gas-phase ligand exchange between ZrCl4 and Zn(C2H5)2 to form Zr(C2H5)Cl3 and Zn(C2H5)Cl was studied in transition-state theory with Eckart tunneling on ωB97M-V//ωB97X-D3(BJ) (remark: not checked against measurements; overstated, as the saddle lies below the reactants), where its log10 of the reaction efficiency k/k_coll at 100 °C in the high-pressure limit equals -3.6, its log10 of the reaction efficiency k/k_coll at 200 °C in the high-pressure limit equals -4.1, its log10 of the reaction efficiency k/k_coll at 300 °C in the high-pressure limit equals -4.4 and its log10 of the reaction efficiency k/k_coll at 400 °C in the high-pressure limit equals -4.6.
Within transition-state theory on rev-vdW-DF2//r2SCAN+rVV10, the reaction ethanedithiol → C2H5S2* + H* (by S-H scission; ethanedithiol = 1,2-ethanedithiol) on bare Ru(0001) (1.01 nm² cell, gas at 10 Pa) (remark: this method missed its lab check on sticking probabilities; an upper limit; no saddle was found) is found to have a log10 γ (γ = reaction probability per collision) at 250 °C of 0.0.
the protonolysis reaction TaCl5(g) + HCOOH(g) → Ta(HCOO)Cl4(g) + HCl(g) was studied in transition-state theory with Eckart tunneling on ωB97M-V//ωB97X-D3(BJ) (remark: this method missed its lab check on rates), where its log10 of the reaction efficiency k/k_coll at 100 °C in the high-pressure limit equals -3.5, its log10 of the reaction efficiency k/k_coll at 200 °C in the high-pressure limit equals -3.6, its log10 of the reaction efficiency k/k_coll at 300 °C in the high-pressure limit equals -3.6 and its log10 of the reaction efficiency k/k_coll at 400 °C in the high-pressure limit equals -3.6.
Within transition-state theory with Eckart tunneling on ωB97M-V//ωB97X-D3(BJ), the protonolysis reaction Ga(C2H5)3(g) + HCOOH(g) → Ga(C2H5)2(HCOO)(g) + C2H6(g) (remark: this method missed its lab check on rates; overstated, as the saddle lies below the reactants) is found to have a log10 of the reaction efficiency k/k_coll at 100 °C in the high-pressure limit of -2.0, a log10 of the reaction efficiency k/k_coll at 200 °C in the high-pressure limit of -2.8, a log10 of the reaction efficiency k/k_coll at 300 °C in the high-pressure limit of -3.3 and a log10 of the reaction efficiency k/k_coll at 400 °C in the high-pressure limit of -3.6.
Within transition-state theory with Eckart tunneling on ωB97M-V//ωB97X-D3(BJ), the gas-phase protolysis MoO2Br2 + HCOOH → MoO2(HCOO)Br + HBr (remark: this method missed its lab check on rates) is found to have a log10 of the reaction efficiency k/k_coll at 100 °C in the high-pressure limit of -10.7, a log10 of the reaction efficiency k/k_coll at 200 °C in the high-pressure limit of -9.6, a log10 of the reaction efficiency k/k_coll at 300 °C in the high-pressure limit of -8.9 and a log10 of the reaction efficiency k/k_coll at 400 °C in the high-pressure limit of -8.3.
Within transition-state theory with Eckart tunneling on ωB97M-V//ωB97X-D3(BJ), the gas-phase reaction HfCl4 + cyclo[NHSiH2NHSiH2] → Hf(cyclo[NSiH2NHSiH2])Cl3 + HCl (second reactant: a molecular model of a silazane ring of two Si; surface modeled: silicon nitride) (remark: not checked against measurements; a structure keeps a stray imaginary mode) is found to have a log10 of the reaction efficiency k/k_coll at 100 °C in the high-pressure limit of -11.4, a log10 of the reaction efficiency k/k_coll at 200 °C in the high-pressure limit of -10.1, a log10 of the reaction efficiency k/k_coll at 300 °C in the high-pressure limit of -9.2 and a log10 of the reaction efficiency k/k_coll at 400 °C in the high-pressure limit of -8.6.
the gas-phase protolysis Rh(cod)Cp + N2H4 → Rh(NH2NH)(cod) + CpH (cod: 1,5-cyclooctadiene) was studied in transition-state theory with Eckart tunneling on ωB97M-V//ωB97X-D3(BJ) (remark: this method missed its lab check on rates), where its log10 of the reaction efficiency k/k_coll at 100 °C in the high-pressure limit equals -24.9, its log10 of the reaction efficiency k/k_coll at 200 °C in the high-pressure limit equals -20.9, its log10 of the reaction efficiency k/k_coll at 300 °C in the high-pressure limit equals -18.2 and its log10 of the reaction efficiency k/k_coll at 400 °C in the high-pressure limit equals -16.3.
the gas-phase reaction of Ir(CH2CHCH2)(CO)2 with SiH2Cl2 giving the oxidative-addition product Ir(CH2CHCH2)(SiH2Cl)Cl(CO)2 was studied in transition-state theory with Eckart tunneling on ωB97M-V//ωB97X-D3(BJ) (remark: this method missed its lab check on rates; may be far slower at low pressure), where its log10 of the reaction efficiency k/k_coll at 100 °C in the high-pressure limit equals -14.7, its log10 of the reaction efficiency k/k_coll at 200 °C in the high-pressure limit equals -12.9, its log10 of the reaction efficiency k/k_coll at 300 °C in the high-pressure limit equals -11.7 and its log10 of the reaction efficiency k/k_coll at 400 °C in the high-pressure limit equals -10.9.
the SiH2I + SiH3I abstraction channel of the gas-phase SiH2I2 + SiH3 reaction was studied in transition-state theory with Eckart tunneling on ωB97M-V//ωB97X-D3(BJ), where its log10 of the reaction efficiency k/k_coll at 100 °C in the high-pressure limit equals -8.0, its log10 of the reaction efficiency k/k_coll at 200 °C in the high-pressure limit equals -7.3, its log10 of the reaction efficiency k/k_coll at 300 °C in the high-pressure limit equals -6.7 and its log10 of the reaction efficiency k/k_coll at 400 °C in the high-pressure limit equals -6.4.
The reaction HfCp(NMe2)3 → C11H22HfN3* + H* (by C-H scission; HfCp(NMe2)3 = (cyclopentadienyl)tris(dimethylamido)hafnium) at a full inhibitor layer of CF3COOH (bound by CF3COOH → C2OF3* + O* + ½ H2; 3.4 per nm²), less one molecule per cell, on bare W(110) (1.48 nm² cell, gas at 10 Pa) was studied in transition-state theory on optB88-vdW//r2SCAN+rVV10 (remark: not checked against measurements; with estimated vibrations), where its log10 γ (γ = reaction probability per collision) at 250 °C equals 0.0.
Within transition-state theory on ωB97M-V//r2SCAN+rVV10, the reaction O-H* + Hf(NMe2)4 → O-Hf(NMe2)3* + HNMe2 (Hf(NMe2)4 = tetrakis(dimethylamido)hafnium) at a full inhibitor layer of ethanol (bound by EtOH + OH* → C2H5O* + H2O; 4.7 per nm²), less one molecule per cell, on amorphous Ta2O5 with 4.7 OH per 100 Å² of surface (at a gas pressure of 10 Pa, in a 1.27 nm² simulation cell) (remark: not checked against measurements; an upper limit; one patch of a glass that a learned potential made; the slab has a lower form; with estimated vibrations) is found to have a log10 γ (γ = reaction probability per collision) at 250 °C of 0.0.
The reaction [C5H4N]* + Ru(PhEt)(Et-chd) → [C5H4N]Ru(PhEt)* + Et-chd (Ru(PhEt)(Et-chd) = (1-ethyl-1,4-cyclohexadiene)(ethylbenzene)ruthenium) at a full inhibitor layer of pyridine (bound by pyridine → C5H4N* + ½ H2; 4.5 per nm²) on bare TiN(100) (1.78 nm² cell, gas at 10 Pa) was studied in transition-state theory on optB88-vdW//r2SCAN+rVV10 (remark: not checked against measurements; from a constrained structure, not a true saddle; with estimated vibrations), where its log10 γ (γ = reaction probability per collision) at 250 °C equals -57.4.
Within transition-state theory on r2SCAN+rVV10, the reaction GaCl3 → GaCl2* + Cl* at a full inhibitor layer of butanethiol (bound by BuSH → C4H9S* + ½ H2; 5.9 per nm²), less one molecule per cell, on bare (110) face of molybdenum (at a gas pressure of 10 Pa, in a 1.54 nm² simulation cell) (remark: not checked against measurements; from a constrained structure, not a true saddle; the inhibitors move aside, over an unknown barrier; the top may be a constrained point on the way into the layer; with estimated vibrations) is found to have a log10 γ (γ = reaction probability per collision) at 250 °C of -0.7.
the gas-phase reaction Ru(dmpd)2 + Si(NH2)4 → Ru(NHSi(NH2)3)(dmpd) + Hdmpd (second reactant: a molecular model of an amino group; surface modeled: silicon nitride; Hdmpd: 2,4-dimethyl-1,3-pentadiene, dmpd: 2,4-dimethylpentadienyl) was studied in transition-state theory with Eckart tunneling on ωB97M-V//ωB97X-D3(BJ) (remark: not checked against measurements), where its log10 of the reaction efficiency k/k_coll at 100 °C in the high-pressure limit equals -18.8, its log10 of the reaction efficiency k/k_coll at 200 °C in the high-pressure limit equals -16.2, its log10 of the reaction efficiency k/k_coll at 300 °C in the high-pressure limit equals -14.5 and its log10 of the reaction efficiency k/k_coll at 400 °C in the high-pressure limit equals -13.3.
Within transition-state theory on optB88-vdW//r2SCAN+rVV10, the reaction MoO2Br* + H2 → MoHO2* + HBr on O-MoO2Br*-bearing amorphous SiO2 surface with 4.1 OH per nm², made by O-H* + MoO2Br2 → O-MoO2Br* + HBr (at a gas pressure of 10 Pa, in a 1.45 nm² simulation cell) (remark: not checked against measurements; no saddle was found; one patch of a glass that a learned potential made; the reference surface relaxed to a lower form; the slab has a lower form) is found to have a log10 γ (γ = reaction probability per collision) at 250 °C of -13.7.
gas-phase ligand exchange between NbBr5 and Si2H6 to form NbHBr4 and SiH3SiH2Br was studied in transition-state theory with Eckart tunneling on ωB97M-V//ωB97X-D3(BJ) (remark: not checked against measurements), where its log10 of the reaction efficiency k/k_coll at 100 °C in the high-pressure limit equals -13.6, its log10 of the reaction efficiency k/k_coll at 200 °C in the high-pressure limit equals -11.9, its log10 of the reaction efficiency k/k_coll at 300 °C in the high-pressure limit equals -10.7 and its log10 of the reaction efficiency k/k_coll at 400 °C in the high-pressure limit equals -9.9.
Within transition-state theory on r2SCAN+rVV10, the reaction N-H* + Ru(acac)2(CO)2 → N-Ru(acac)(CO)2* + Hacac (Ru(acac)2(CO)2 = bis(acetylacetonato)dicarbonylruthenium) on AlN(0001) with every outermost Al atom capped, 75% by NH2 and 25% by NH3 (at a gas pressure of 10 Pa, in a 1.00 nm² simulation cell) (remark: this method missed its lab check on sticking probabilities; a higher saddle may lie on the way; no saddle was found; the polar slab has an unscreened field) is found to have a log10 γ (γ = reaction probability per collision) at 250 °C of -11.4.
Within transition-state theory with Eckart tunneling on ωB97M-V//ωB97X-D3(BJ), the gas-phase reaction Ru(C2H5)Cp(CO) + Si(OH)3(Si(OH)3) → Ru(Si(OH)3)2(C2H5)Cp(CO) (second reactant: a molecular model of an oxygen vacancy, which is an Si-Si bond; surface modeled: silica) (remark: not checked against measurements) is found to have a log10 of the reaction efficiency k/k_coll at 100 °C in the high-pressure limit of -17.2, a log10 of the reaction efficiency k/k_coll at 200 °C in the high-pressure limit of -15.3, a log10 of the reaction efficiency k/k_coll at 300 °C in the high-pressure limit of -14.0 and a log10 of the reaction efficiency k/k_coll at 400 °C in the high-pressure limit of -13.1.
the gas-phase abstraction Ru(cymene)(tmm) + OH → Ru(cyclo[C(C(CH3)2)CHCHC(CH3)CHCH])(tmm) + H2O (cymene: p-cymene, tmm: trimethylenemethane) was studied in transition-state theory with Eckart tunneling on ωB97M-V//ωB97X-D3(BJ) (remark: not checked against measurements; overstated, as the saddle lies below the reactants), where its log10 of the reaction efficiency k/k_coll at 100 °C in the high-pressure limit equals -1.0, its log10 of the reaction efficiency k/k_coll at 200 °C in the high-pressure limit equals -1.6, its log10 of the reaction efficiency k/k_coll at 300 °C in the high-pressure limit equals -2.0 and its log10 of the reaction efficiency k/k_coll at 400 °C in the high-pressure limit equals -2.3.
the gas-phase abstraction Cu(acac)2 + H → Cu(CH3C(O)CHC(CH2)O)(acac) + H2 (acac: acetylacetonate) was studied in transition-state theory with Eckart tunneling on ωB97M-V//ωB97X-D3(BJ) (remark: not checked against measurements), where its log10 of the reaction efficiency k/k_coll at 100 °C in the high-pressure limit equals -5.7, its log10 of the reaction efficiency k/k_coll at 200 °C in the high-pressure limit equals -5.0, its log10 of the reaction efficiency k/k_coll at 300 °C in the high-pressure limit equals -4.4 and its log10 of the reaction efficiency k/k_coll at 400 °C in the high-pressure limit equals -4.0.
The reaction [C5H7O2]* + Mo(C6H6)2 → [C5H7O2]Mo(C6H6)* + C6H6 at a full inhibitor layer of acetylacetone (enol) (bound by Hacac + NH2* → C5H7O2* + NH3; 3.4 per nm²) on amorphous Si3N4 with surface densities of 4.3 NH2 and 4.3 NH per nm² (at a gas pressure of 10 Pa, in a 1.16 nm² simulation cell) was studied in transition-state theory on optB88-vdW//r2SCAN+rVV10 (remark: not checked against measurements; a structure isn't fully relaxed; from a constrained structure, not a true saddle; its edge-sharing tetrahedra may be unusually reactive; one patch of a glass that a learned potential made; the slab has a lower form; the top may be a constrained point on the way into the layer; with estimated vibrations), where its log10 γ (γ = reaction probability per collision) at 250 °C equals -12.7.
the gas-phase reaction MoCl5 + B(OH)(OSiH3)2 → Mo(OB(OSiH3)2)Cl4 + HCl (second reactant: a molecular model of boron's hydroxyl; surface modeled: silica) was studied in transition-state theory with Eckart tunneling on ωB97M-V//ωB97X-D3(BJ) (remark: not checked against measurements), where its log10 of the reaction efficiency k/k_coll at 100 °C in the high-pressure limit equals -9.8, its log10 of the reaction efficiency k/k_coll at 200 °C in the high-pressure limit equals -9.1, its log10 of the reaction efficiency k/k_coll at 300 °C in the high-pressure limit equals -8.7 and its log10 of the reaction efficiency k/k_coll at 400 °C in the high-pressure limit equals -8.4.
gas-phase ligand exchange between SnCl2 and Si2H6 to form SnHCl and SiH3SiH2Cl was studied in transition-state theory with Eckart tunneling on ωB97M-V//ωB97X-D3(BJ) (remark: not checked against measurements), where its log10 of the reaction efficiency k/k_coll at 100 °C in the high-pressure limit equals -15.7, its log10 of the reaction efficiency k/k_coll at 200 °C in the high-pressure limit equals -13.5, its log10 of the reaction efficiency k/k_coll at 300 °C in the high-pressure limit equals -12.0 and its log10 of the reaction efficiency k/k_coll at 400 °C in the high-pressure limit equals -11.0.
the gas-phase reaction Hf(MeCp)2(CH3)2 + Si(OH)(NH2)3 → Hf(OSi(NH2)3)(MeCp)(CH3)2 + MeCpH (second reactant: a molecular model of a silanol on nitride; surface modeled: silicon nitride; MeCpH: 1-methylcyclopentadiene) was studied in transition-state theory with Eckart tunneling on ωB97M-V//ωB97X-D3(BJ) (remark: not checked against measurements; part of the path wasn't followed, so the barrier may be higher), where its log10 of the reaction efficiency k/k_coll at 100 °C in the high-pressure limit equals -15.0, its log10 of the reaction efficiency k/k_coll at 200 °C in the high-pressure limit equals -13.5, its log10 of the reaction efficiency k/k_coll at 300 °C in the high-pressure limit equals -12.4 and its log10 of the reaction efficiency k/k_coll at 400 °C in the high-pressure limit equals -11.7.
Within transition-state theory with Eckart tunneling on ωB97M-V//ωB97X-D3(BJ), gas-phase ligand exchange between Al(CH3)2Cl and Si2H6 to form AlH(CH3)Cl and CH3SiH2SiH3 (remark: not checked against measurements) is found to have a log10 of the reaction efficiency k/k_coll at 100 °C in the high-pressure limit of -19.8, a log10 of the reaction efficiency k/k_coll at 200 °C in the high-pressure limit of -16.9, a log10 of the reaction efficiency k/k_coll at 300 °C in the high-pressure limit of -15.0 and a log10 of the reaction efficiency k/k_coll at 400 °C in the high-pressure limit of -13.6.
The reaction O-H* + HfCp(NMe2)3 → O-Hf(C5H5)(NMe2)2* + HNMe2 (HfCp(NMe2)3 = (cyclopentadienyl)tris(dimethylamido)hafnium) on amorphous WO3 with 4.1 OH per nm² (a model of tungsten's native oxide) (1.46 nm² cell, gas at 10 Pa) was studied in transition-state theory on HSE06-D3(BJ)//r2SCAN+rVV10 (remark: r2SCAN+rVV10 missed its lab check on sticking probabilities; an upper limit; no saddle was found; one patch of a glass that a learned potential made), where its log10 γ (γ = reaction probability per collision) at 250 °C equals 0.0.
Within transition-state theory with Eckart tunneling on ωB97M-V//ωB97X-D3(BJ), the gas-phase reaction Si(CH3)2(N(CH3)2)2 + cyclo[OSiH2OSiH2] → Si(CH3)2(N(CH3)2)(OSiH2OSiH2N(CH3)2) (second reactant: a molecular model of a siloxane ring of two Si; surface modeled: silica) (remark: not checked against measurements; overstated, as the saddle lies below the reactants) is found to have a log10 of the reaction efficiency k/k_coll at 100 °C in the high-pressure limit of -8.3, a log10 of the reaction efficiency k/k_coll at 200 °C in the high-pressure limit of -8.0, a log10 of the reaction efficiency k/k_coll at 300 °C in the high-pressure limit of -7.8 and a log10 of the reaction efficiency k/k_coll at 400 °C in the high-pressure limit of -7.6.
The reaction [C5H7O2]* + Mo(PhEt)2 → [C5H7O2]Mo(PhEt)* + PhEt (Mo(PhEt)2 = bis(ethylbenzene)molybdenum) at a full inhibitor layer of acetylacetone (enol) (bound by Hacac + OH* → C5H7O2* + H2O; 3.6 per nm²) on amorphous Al2O3 with 7.2 OH per 100 Å² of surface (at a gas pressure of 10 Pa, in a 1.11 nm² simulation cell) was studied in transition-state theory on HSE06-D3(BJ)//r2SCAN+rVV10 (remark: not checked against measurements; from a constrained structure, not a true saddle; one patch of a glass that a learned potential made; the slab has a lower form; the top may be a constrained point on the way into the layer; the true top may be higher; with estimated vibrations), where its log10 γ (γ = reaction probability per collision) at 250 °C equals -25.3.
Within transition-state theory with Eckart tunneling on ωB97M-V//ωB97X-D3(BJ), the gas-phase addition reaction of MoOCl3 with CH3OH giving Mo(CH3O)(OH)Cl3 (remark: not checked against measurements; may be far slower at low pressure) is found to have a log10 of the reaction efficiency k/k_coll at 100 °C in the high-pressure limit of -14.6, a log10 of the reaction efficiency k/k_coll at 200 °C in the high-pressure limit of -13.0, a log10 of the reaction efficiency k/k_coll at 300 °C in the high-pressure limit of -11.8 and a log10 of the reaction efficiency k/k_coll at 400 °C in the high-pressure limit of -10.9.
the gas-phase protolysis Cu(acac)2 + HI → Cu(acac)I + Hacac (Hacac: acetylacetone (enol), acac: acetylacetonate) was studied in transition-state theory with Eckart tunneling on ωB97M-V//ωB97X-D3(BJ) (remark: this method missed its lab check on rates; overstated, as the saddle lies below the reactants), where its log10 of the reaction efficiency k/k_coll at 100 °C in the high-pressure limit equals -4.3, its log10 of the reaction efficiency k/k_coll at 200 °C in the high-pressure limit equals -4.3, its log10 of the reaction efficiency k/k_coll at 300 °C in the high-pressure limit equals -4.4 and its log10 of the reaction efficiency k/k_coll at 400 °C in the high-pressure limit equals -4.4.
Within transition-state theory with Eckart tunneling on ωB97M-V//ωB97X-D3(BJ), gas-phase ligand exchange between RhCl(CO)2 and BH3 to form RhH(CO)2 and BH2Cl (remark: not checked against measurements; in ωB97M-V at 300 °C it's limited by collisions, so only an upper bound; overstated, as the saddle lies below the reactants; the pair may be trapped as a complex) is found to have a log10 of the reaction efficiency k/k_coll at 100 °C in the high-pressure limit of 0.0, a log10 of the reaction efficiency k/k_coll at 200 °C in the high-pressure limit of 0.0, a log10 of the reaction efficiency k/k_coll at 300 °C in the high-pressure limit of 0.0 and a log10 of the reaction efficiency k/k_coll at 400 °C in the high-pressure limit of 0.0.
gas-phase ligand exchange between MoO2I2 and SiH(CH3)3 to form MoH(O)2I and SiI(CH3)3 was studied in transition-state theory with Eckart tunneling on ωB97M-V//ωB97X-D3(BJ) (remark: not checked against measurements), where its log10 of the reaction efficiency k/k_coll at 100 °C in the high-pressure limit equals -17.0, its log10 of the reaction efficiency k/k_coll at 200 °C in the high-pressure limit equals -14.6, its log10 of the reaction efficiency k/k_coll at 300 °C in the high-pressure limit equals -13.1 and its log10 of the reaction efficiency k/k_coll at 400 °C in the high-pressure limit equals -12.0.